DFT results

Task: estimate the r2SCAN+rVV10 result for rhombohedral SrGaSbO (space group R3m, No. 160).
Answer: formation energy per atom -1.67 eV atom⁻¹

Task: estimate the r2SCAN+rVV10 result for trigonal Ba4Ag2As2SeS (space group P-3m1, No. 164).
Answer: formation energy per atom -1.53 eV atom⁻¹